Computed values

Within GGA-PBEsol, Sr<sub>3</sub>Ca<sub>3</sub>Pt<sub>3</sub>Ag<sub>2</sub>Au (C2) ((100) in-plane biaxial strain of +1.2%) (remark: without LO-TO splitting) is found to have a highest-frequency Γ mode without LO–TO splitting of 179 cm-1.
KAgSe (Cmcm) was studied in r²SCAN (remark: without LO-TO splitting), where its highest-frequency Γ mode without LO–TO splitting equals 243 cm-1.
Within r²SCAN, Ta<sub>3</sub>Cu<sub>2</sub> (I4/mmm) (keeping the V<sub>3</sub>Cu<sub>2</sub> lattice) (remark: without LO-TO splitting) is found to have a highest-frequency Γ mode without LO–TO splitting of 295 cm-1.
Within PET-OMat-S (machine-learned potential), CsLuSeTe (R3m) (remark: without LO-TO splitting) is found to have a highest-frequency Γ mode without LO–TO splitting of 150 cm-1.